Simulation summary

According to r²SCAN, SrAg5 (P6/mmm) has a minimum over directions of the phonon-limited resistivity ρ at 300 K (r2SCAN, with SOC correction if any) of 4.73 μΩ cm.
According to r²SCAN, Sc3As2Se (Immm) has a minimum over directions of the phonon-limited resistivity ρ at 300 K (r2SCAN, with SOC correction if any) of 16.39 μΩ cm.
According to r²SCAN, Sc$_4$AsSe$_3$ (R$\bar{3}$m) (spin-orbit: if heavy) has a minimum over directions of the phonon-limited resistivity ρ at 300 K (r2SCAN, with SOC correction if any) of 38.37 μΩ cm, a ratio of worst-direction to best-direction resistivity in r2SCAN, after any SOC correction of 1.36, a ρ$_{ph}$(77 K) from Ziman's formula (r2SCAN, with any SOC correction) of 7.33 μΩ cm, a temperature coefficient of the phonon-limited resistivity at 300 K (r2SCAN, with any spin-orbit correction) of 0.355 % per K, an electron transport relaxation time τ$_{tr}$ at 300 K (Drude model, r2SCAN, incl. any SOC correction) of 5.9 fs and a Drude plasma frequency from r2SCAN, SOC-corrected where applicable of 4.43 eV.
According to r²SCAN, Sc5N4 (I4/m) (spin-orbit: if heavy) has a minimum over directions of the phonon-limited resistivity ρ at 300 K (r2SCAN, with SOC correction if any) of 21.54 μΩ cm, a ratio of worst-direction to best-direction resistivity in r2SCAN, after any SOC correction of 1.04, a ρ$_{ph}$(77 K) from Ziman's formula (r2SCAN, with any SOC correction) of 0.70 μΩ cm, a temperature coefficient of the phonon-limited resistivity at 300 K (r2SCAN, with any spin-orbit correction) of 0.511 % per K, an electron transport relaxation time τ$_{tr}$ at 300 K (Drude model, r2SCAN, incl. any SOC correction) of 25.1 fs and a Drude plasma frequency from r2SCAN, SOC-corrected where applicable of 2.97 eV.
At the r²SCAN level, YPd3S4 (Pm-3n) shows a minimum over directions of the phonon-limited resistivity ρ at 300 K (r2SCAN, with SOC correction if any) of 92.17 μΩ cm.
At the r²SCAN level, the yttrium zirconium nitride Y$_5$Zr$_3$N$_8$ (R$\bar{3}$m) shows a minimum over directions of the phonon-limited resistivity ρ at 300 K (r2SCAN, with SOC correction if any) of 14.77 μΩ cm and an electron–phonon resistivity ρ$_e$-ph at 300 K times mass density of 95.8 μΩ cm g/cm³.
At the r²SCAN level, the titanium zinc nitride Ti$_2$ZnN (Cmcm) shows a minimum over directions of the phonon-limited resistivity ρ at 300 K (r2SCAN, with SOC correction if any) of 38.21 μΩ cm.
At the r²SCAN level, La3As2Se (Immm) shows a minimum over directions of the phonon-limited resistivity ρ at 300 K (r2SCAN, with SOC correction if any) of 21.31 μΩ cm.
At the r²SCAN level, the sodium copper germanide NaCuGe (I4/mmm) shows a minimum over directions of the phonon-limited resistivity ρ at 300 K (r2SCAN, with SOC correction if any) of 8.94 μΩ cm.
At the r²SCAN level, tetragonal LaC$_2$ (I4/mmm) shows a minimum over directions of the phonon-limited resistivity ρ at 300 K (r2SCAN, with SOC correction if any) of 11.52 μΩ cm.
At the r²SCAN level, the titanium nitride Ti$_6$N$_5$ (C2/m) shows a minimum over directions of the phonon-limited resistivity ρ at 300 K (r2SCAN, with SOC correction if any) of 36.02 μΩ cm.
At the r²SCAN level, MgIn5O8 (F-43m) shows a minimum over directions of the phonon-limited resistivity ρ at 300 K (r2SCAN, with SOC correction if any) of 42.37 μΩ cm.
According to r²SCAN, CaPdGa intermetallic (Pnma) (spin-orbit: if heavy) has a minimum over directions of the phonon-limited resistivity ρ at 300 K (r2SCAN, with SOC correction if any) of 22.28 μΩ cm, a ratio of worst-direction to best-direction resistivity in r2SCAN, after any SOC correction of 1.76, a ρ$_{ph}$(77 K) from Ziman's formula (r2SCAN, with any SOC correction) of 5.96 μΩ cm, a temperature coefficient of the phonon-limited resistivity at 300 K (r2SCAN, with any spin-orbit correction) of 0.348 % per K, an electron transport relaxation time τ$_{tr}$ at 300 K (Drude model, r2SCAN, incl. any SOC correction) of 9.4 fs and a ħω_p (r²SCAN) of 4.14 eV.
According to r²SCAN, the strontium lanthanum silicide Sr$_2$LaSi$_4$ (Immm) has a minimum over directions of the phonon-limited resistivity ρ at 300 K (r2SCAN, with SOC correction if any) of 41.94 μΩ cm.
At the r²SCAN level, the strontium palladium arsenide Sr$_2$Pd$_6$As$_5$ (I4/mmm) shows a minimum over directions of the phonon-limited resistivity ρ at 300 K (r2SCAN, with SOC correction if any) of 49.98 μΩ cm.
At the r²SCAN level, the barium indium germanide Ba$_2$In$_7$Ge (P4mm) (spin-orbit: if heavy) shows a minimum over directions of the phonon-limited resistivity ρ at 300 K (r2SCAN, with SOC correction if any) of 29.25 μΩ cm, a ratio of worst-direction to best-direction resistivity in r2SCAN, after any SOC correction of 9.88, a ρ$_{ph}$(77 K) from Ziman's formula (r2SCAN, with any SOC correction) of 9.46 μΩ cm, a temperature coefficient of the phonon-limited resistivity at 300 K (r2SCAN, with any spin-orbit correction) of 0.340 % per K, an electron transport relaxation time τ$_{tr}$ at 300 K (Drude model, r2SCAN, incl. any SOC correction) of 7.5 fs and a Drude plasma frequency from r2SCAN, SOC-corrected where applicable of 3.96 eV.
According to r²SCAN, In (I4/mmm) has a minimum over directions of the phonon-limited resistivity ρ at 300 K (r2SCAN, with SOC correction if any) of 9.99 μΩ cm.
At the r²SCAN level, Sr$_2$CuGa intermetallic (R3m) shows a minimum over directions of the phonon-limited resistivity ρ at 300 K (r2SCAN, with SOC correction if any) of 41.04 μΩ cm.
According to r²SCAN, the strontium silver silicide SrAg$_4$Si$_2$ (Cmmm) has a minimum over directions of the phonon-limited resistivity ρ at 300 K (r2SCAN, with SOC correction if any) of 11.52 μΩ cm.
At the r²SCAN level, AgCd$_7$ intermetallic (P$\bar{6}$m2) (spin-orbit: if heavy) shows a minimum over directions of the phonon-limited resistivity ρ at 300 K (r2SCAN, with SOC correction if any) of 7.34 μΩ cm, a ratio of worst-direction to best-direction resistivity in r2SCAN, after any SOC correction of 1.34, a ρ$_{ph}$(77 K) from Ziman's formula (r2SCAN, with any SOC correction) of 1.83 μΩ cm, a temperature coefficient of the phonon-limited resistivity at 300 K (r2SCAN, with any spin-orbit correction) of 0.339 % per K, an electron transport relaxation time τ$_{tr}$ at 300 K (Drude model, r2SCAN, incl. any SOC correction) of 10.5 fs and a Drude plasma frequency from r2SCAN, SOC-corrected where applicable of 7.64 eV.
At the r²SCAN level, Sc$_5$BSe$_4$ (I4/m) shows a minimum over directions of the phonon-limited resistivity ρ at 300 K (r2SCAN, with SOC correction if any) of 26.00 μΩ cm.
At the r²SCAN level, the technetium silicide TcSi (P2$_1$3) shows a minimum over directions of the phonon-limited resistivity ρ at 300 K (r2SCAN, with SOC correction if any) of 67.33 μΩ cm.
According to r²SCAN, Sc5Si3 (P63/mcm) has a minimum over directions of the phonon-limited resistivity ρ at 300 K (r2SCAN, with SOC correction if any) of 88.80 μΩ cm.
According to r²SCAN, TiP-type ZrAs (P63/mmc) has a minimum over directions of the phonon-limited resistivity ρ at 300 K (r2SCAN, with SOC correction if any) of 31.87 μΩ cm.
At the r²SCAN level, MoAlSi (P3212) shows a minimum over directions of the phonon-limited resistivity ρ at 300 K (r2SCAN, with SOC correction if any) of 28.45 μΩ cm.